* ordered Si0.5Ge2.5N4 in Cc, neutral vacancy on the N sublattice (site 5 of 8), supercell of 28 atoms: PBEsol computed HOMO-LUMO gap 0.000 eV